At the DFT-HSE06 level, an O vacancy with added S near the interface of amorphous HfO2 on amorphous In3GaZn2O8 (0.1 Å into the amorphous HfO2 from interface 1) (remark: one site in one model; a metastable level; the glass itself may hold the carrier; this method missed its lab check) shows a (+1/0) charge transition level above the VBM of amorphous In$_{3}$GaZn$_{2}$O$_{8}$ of 0.92 eV. At the HISS level, oxygen vacancy near the a-Al$_{2}$O$_{3}$/a-In$_{3}$GaZn$_{2}$O$_{8}$ interface (at a depth of 5.4 Å in amorphous In$_{3}$GaZn$_{2}$O$_{8}$ from interface 1, with 3 In and 1 Zn nearest neighbors) (remark: one site in one model; a metastable level in HSE06; the glass itself may hold the carrier; not converged with the cell's size; a charge may be bound only by the small cell; the same calculation in HSE06 missed its lab check) shows a (+1/0) charge transition level above the VBM of amorphous In$_{3}$GaZn$_{2}$O$_{8}$ of 2.74 eV.